Computed values

Calculations on CsSc<sub>4</sub>Ir<sub>12</sub>Zn<sub>2</sub>Ge<sub>2</sub> (I4/mmm) with DFT-r2SCAN yield a B<sub>0</sub> of 103 GPa.

With DFT-HSE06, we obtain for Na24AuV7Cl48 (C2/m) a calculated density of 2.08 g cm⁻³ and an E<sub>hull</sub> (compound itself excluded from the hull) of 10 meV per atom.

With DFT-r2SCAN, we obtain for the ScFe<sub>3</sub>Si<sub>2</sub>(11-21) surface (P6/mmm) a work function φ of 4.1 eV.

With DFT-r2SCAN, we obtain for the Ni<sub>2</sub>Pd<sub>3</sub>(15-1) surface (C2/c) a surface energy per unit area of 1.6 J/m².

With r2SCAN+rVV10, we obtain for the (001) surface of C3AsN3F8 (C2/c) a valence band maximum below the vacuum level of 9.0 eV.

With DFT-r2SCAN, we obtain for the CsIr<sub>2</sub>Ge<sub>2</sub>(001) surface (I4/mmm) a surface energy per unit area of 0.3 J/m².

With DFT-HSE06, we obtain for NaCa3GeSe3 (P-42m) a theoretical bandgap of 0.1 eV.

Calculations on ZrCuGe (I4/mmm) with DFT-PBEsol yield a theoretical bandgap of 0.0 eV.

With r2SCAN+rVV10, we obtain for GdInBr<sub>6</sub> (C2) an atomic volume of 33 Å³ per atom.

With r2SCAN+rVV10, we obtain for the PdAs<sub>2</sub>(001) surface (Pnnm) a work function φ of 5.1 eV.

With DFT-r2SCAN, we obtain for Sc12Hg6B18O (P31m) (no spin) an atomic volume of 13 Å³ per atom.

With r2SCAN+rVV10, we obtain for Pr<sub>13</sub>In<sub>4</sub>As<sub>10</sub> (Immm) a B<sub>0</sub> of 70 GPa.

Calculations on Y<sub>3</sub>Ni<sub>2</sub>CuSi<sub>5</sub>S (Pmmn) with DFT-r2SCAN yield an atomic volume of 17 Å³ per atom.

Calculations on Hf<sub>3</sub>Au<sub>2</sub>B<sub>4</sub> (P-3m1) with DFT-r2SCAN yield a modulus of rigidity (G) of 108 GPa and an elastic modulus (E) of 271 GPa.

Calculations on Ta<sub>7</sub>Nb<sub>12</sub>N<sub>20</sub> (P-6m2) with DFT-PBEsol yield a calculated density of 10.68 g cm⁻³, an E<sub>hull</sub> (compound itself excluded from the hull) of 47 meV per atom and a N(E<sub>F</sub>) of 0.18 per eV per atom.

Calculations on BaCaNF (Pmmn) with DFT-HSE06 yield a theoretical smallest direct gap of 2.43 eV, a theoretical SOC-corrected band gap of 2.30 eV, a calculated density of 4.10 g cm⁻³ and an E<sub>hull</sub> (compound itself excluded from the hull) of 33 meV per atom.

Calculations on Zr<sub>3</sub>Tl<sub>2</sub>N<sub>2</sub> (P-3m1) with DFT-r2SCAN yield a calculated density of 9.67 g cm⁻³, an atomisation energy per atom of 5.51 eV atom⁻¹ and a N(E<sub>F</sub>) of 0.516 per eV per atom.

Calculations on Ti<sub>4</sub>ON (P-3m1) with DFT-r2SCAN yield a modulus of rigidity (G) of 121 GPa and an elastic modulus (E) of 302 GPa.

With r2SCAN+rVV10, we obtain for the MgBeSi<sub>2</sub>N<sub>4</sub>(100) surface (Pc) a surface energy per unit area of 2.5 J/m².

Calculations on Sc<sub>3</sub>As (Pnma) with DFT-r2SCAN yield an enthalpy of formation of -0.8 eV atom⁻¹.

Calculations on Co2Ni2Cu (P-3m1) with DFT-r2SCAN (remark: the magnetic order is undecided) yield a maximum magnetic moment on an individual atom of 1.93 μB, a magnetisation μ<sub>0M</sub> of 0.00 T, a magnitude of the spin polarization at the Fermi level of 0.00 % and an E(lowest non-FM order) − E(FM) of 0.0 meV per magnetic atom.

With DFT-r2SCAN, we obtain for the v<sub>O</sub> (q = 0) defect in SnAs<sub>2</sub>O<sub>7</sub> (P2<sub>1</sub>/c) (O-rich) an E<sub>form</sub> of 2.4 eV.

Calculations on TiGaAl2 (I4/mmm) with DFT-r2SCAN yield a B<sub>0</sub> of 115 GPa.

With r2SCAN+rVV10, we obtain for Sr<sub>3</sub>SbAs (Pnma) an atomic volume of 37 Å³ per atom.